First-principles data

| Compound | Symmetry | Case | Theory | V/N [Å3/atom] |
|---|---|---|---|---|
| hexagonal V₆₄CuAl₃₁C₃₂ (vanadium copper aluminum carbide) | P-6m2, No. 187 | - | r²SCAN | 11.8 |
| monoclinic La₂Hf₂O₇ (lanthanum hafnium oxide) | P2₁/c, No. 14 | - | r²SCAN | 16.2 |
| monoclinic AgZnGaTe₃ (silver zinc gallium telluride) | Cm, No. 8 | - | r2SCAN+rVV10 | 29.6 |
| tetragonal ZrTiAg intermetallic | P4/nmm, No. 129 | - | r²SCAN | 19.1 |
| triclinic Bi₁₆Ti₁₅VO₅₆ (bismuth titanium vanadium oxide) | P-1, No. 2 | - | r²SCAN | 12.8 |
| NdAsO4 | P21/c | - | r²SCAN | 13.3 |
| rhombohedral V₃MoO₆ (vanadium molybdenum oxide) | R3, No. 146 | - | r²SCAN | 10.3 |
| rhombohedral Sc₈Ti₉WB₃₆ (scandium titanium tungsten boride) | R-3m, No. 166 | - | r²SCAN | 9.1 |
| NaMgP | P4/nmm | - | r2SCAN+rVV10 | 21.1 |
| La4Pd3Cu | Pmm2 | - | r²SCAN | 25.6 |
| hexagonal La₂PdSb₂ (lanthanum palladium antimonide) | P6₃mc, No. 186 | - | r2SCAN+rVV10 | 29.0 |
| tetragonal PtCrSbO₆ | P4₂nm, No. 102 | - | HSE | 10.7 |
| rhombohedral CaSnF₆ (calcium tin fluoride) | R-3, No. 148 | - | r2SCAN+U | 17.1 |
| orthorhombic PtHf₂₃N₁₂ (platinum hafnium nitride) | Pmm2, No. 25 | NSP calculation | r²SCAN | 15.3 |
| hexagonal Ce₅Ge₃C | P6₃/mcm, No. 193 | - | r²SCAN | 24.2 |
| triclinic K₃In₂Te₄ (potassium indium telluride) | P1, No. 1 | - | r2SCANh | 41.5 |